SCAN predicts that orthorhombic Mg2PN3 (Cmc21, orthorhombic) (-1.2% biaxial strain in the (100) plane) has a mean electron mass of 0.41 m_e.

HISS+SOC predicts that monoclinic C12H12Se4 (C2/m, monoclinic) (at 4.5 GPa) has a mean electron mass of 0.66 m_e.

r²SCAN predicts that orthorhombic MgB4 (Pnma, orthorhombic) has a mean electron mass of 0.44 m_e.

PBEsol predicts that rhombohedral Y2AsPO6 (R3m, rhombohedral) has a mean electron mass of 1.10 m_e.

r2SCAN+D3(BJ)-ATM predicts that tetragonal BaSr2Lu2O6 (I4/mmm, tetragonal) (on the lattice of BaSr2Sc2O6) has a mean electron mass of 1.02 m_e.

LDA gives cubic BeZn3Se4 (P-43m, cubic) (+3% uniaxial strain along [001]) a mean electron mass of 0.12 m_e.

HSE06 predicts that triclinic ZnInGaSe3Te (P1, triclinic) (+1.2% uniaxial strain along [100]) has a mean electron mass of 0.16 m_e.

PBEsol predicts that 9R-BaGeO3 has a mean electron mass of 0.33 m_e.

r²SCAN predicts that orthorhombic SrCaMgPAs (Cmc21, orthorhombic) (+1.2% biaxial strain in the (100) plane) has a mean electron mass of 0.37 m_e.

LDA gives rhombohedral Au3NbS3Se (R3m, rhombohedral) a mean electron mass of 0.21 m_e.

mBJ predicts that trigonal CaTiN2O8 (P-3, trigonal) (remark: doubtful) has a mean electron mass of 6.75 m_e.

r²SCAN gives tetragonal Hg2Zn5Te7 (I-4m2, tetragonal) a mean electron mass of 0.08 m_e.

TASK gives tetragonal Cd4ZnS5 (I-4m2, tetragonal) a mean electron mass of 0.22 m_e.

r²SCAN predicts that a nanosheet of Hf4ZrSe10 (+3% biaxial strain in its plane) (remark: doubtful) has a mean electron mass of 0.46 m_e.

HSE06 predicts that cubic Cd3ZnS4 (P-43m, cubic) has a mean electron mass of 0.18 m_e.

GFN1-xTB (tight binding) predicts that a nanosheet of WMoS3Se (-1% uniaxial strain in its plane, at right angles to a shortest lattice vector) has a mean electron mass of 0.53 m_e.